Calculated properties

beta-iron monoboride (Pnma, No. 62), -2.25% biaxial strain in the (001) plane by PET-OMat-S (machine-learned potential) => E_strain 11.69 meV atom⁻¹, direction-averaged in-plane stress σip (positive for tension) -10.70 GPa